Calculated properties

(0001) hexagonal VRh$_3$ surface (space group P6$_3$/mmc, hexagonal), 6.4 Å slab by HSE06 → mean density of states in a window of roughly ±0.2 eV centred on E$_F$ 0.667 states/eV per atom
monoclinic In$_2$AlPSbAs (space group Pm, monoclinic) by TPSSh (remark: doubtful: it includes the strain energy of another functional's geometry) → mixing enthalpy with respect to Pm In$_2$AlPAs$_2$ and Pm In$_2$AlPSb$_2$ 3.866 meV/atom
orthorhombic LaPdZn$_2$Si (space group Imm2, orthorhombic) by PET-OMat-S (machine-learned potential) → bulk modulus K 88 GPa
KTaO3 (space group Pm-3m), As substituting for Ta, 1 in 8 by HSE06 → theoretical largest eigenvalue gap in the neighborhood of the Fermi level 3.167 eV, theoretical highest occupied to lowest unoccupied eigenvalue gap 3.167 eV; vs experiment: KTaO3 (Pm-3m): band gap 3.6 eV (n-type)
Co4Pt5Cu (space group P4/mmm) by EAM (force field) → shear modulus (VRH average) 63.89 GPa, isotropic Young's modulus in the Voigt–Reuss–Hill (VRH) scheme 175.2 GPa, elastic stiffness coefficient c$_{11}$ 332.1 GPa, elastic stiffness coefficient c$_{12}$ 158.2 GPa, elastic stiffness coefficient c$_{13}$ 203.9 GPa, elastic stiffness coefficient c$_{33}$ 252.4 GPa
(001) orthorhombic Zr$_2$MoGe$_6$ surface (space group C222, orthorhombic), 20.6 Å slab by PBEsol → surface energy 1.61 J/m^2
hexagonal ordered Hf$_{0.5}$Zr$_{0.5}$NbN$_2$ (space group P$\bar{6}$m2, hexagonal), neutral hafnium vacancy (VHf), 32-atom supercell, elemental reference states by PBEsol → defect formation energy 2.08 eV
Mn5Si3-type Zr5Si3 (space group P63/mcm), Cd substituting for Si, 1 in 12 by PBEsol → ΔE$_{sub}$ 2.60 eV
trigonal HgZn$_5$Se$_2$Te$_4$ (space group P3, trigonal), bismuth-on-selenium substitution (BiSe) (next to 4 Zn), 25% Bi-doped by r2SCAN → lattice parameter a 7.411 Å, lattice constant c 7.127 Å, ⟨d$_{NN}$⟩ (dopant site, 4-fold coordination) 2.664 Å, volume change per atom 2.332 %
SC16 gallium monoarsenide, germanium-on-gallium substitution (GeGa), 6.25% Ge-doped by PBEsol (remark: doubtful: the k-mesh, or the interpolation on it, may be too coarse) → total spin moment m$_s$ of the cell 0.402 μB, maximum site-projected spin moment 0.031 μB
(110) tetragonal Mg$_4$Ga$_2$N surface (space group I4$_1$/amd, tetragonal), 4.5 Å slab by PBEsol → surface energy 1.17 J/m^2
scheelite strontium tungsten oxide, manganese-on-tungsten substitution (MnW), 1 out of 8 by r2SCAN+rVV10 (remark: doubtful: it includes the strain energy of another functional's geometry) → ΔE$_{sub}$ 4.42 eV
CuC2N3 (space group Cmcm) by LDA → theoretical largest eigenvalue gap in the neighborhood of the Fermi level 2.358 eV, theoretical highest occupied to lowest unoccupied eigenvalue gap 2.358 eV
trigonal SbTeCl (space group P3m1, trigonal), free-standing 2D crystal, 2 ML by r2SCAN+D3(BJ) → cleavage energy E$_{cl}$ 0.38 J/m^2
CaNb2Ir2 (space group I4/mmm), Ta substituting for Nb, 1 in 10 by r2SCAN+SOC (remark: doubtful: it includes the strain energy of another functional's geometry) → ΔE$_{sub}$ -0.14 eV
monoclinic strontium orthogermanate (space group P2$_1$/c, monoclinic), tin-on-germanium substitution (SnGe), 1 out of 4 by PBEsol → ΔE$_{sub}$ 1.73 eV